Calculated properties

Ge4 Ir7 Ni1 [C2/m, No. 12] by DFT-r2SCAN => mean interatomic distance between germanium and its 9 nearest neighbouring atoms 2.612 Å